Computed values

* OH-covered m-HfO2(-111) (terminal hydroxyls: 2.3 nm⁻², bridging hydroxyls: 2.3 nm⁻²), reaction O-[C3H9Si]* + HfCl4 → O-HfCl3* + [C3H9Si]Cl at a full inhibitor layer of (dimethylamino)trimethylsilane (bound by SiMe3(NMe2) + H* → SiC3H9* + C2H7N; 3.1 per nm²), in-plane cell area 1.31 nm²: ωB97M-V//r2SCAN+rVV10 (remark: not checked against measurements) reaction energy from the separated reactants to the separated products -0.57 eV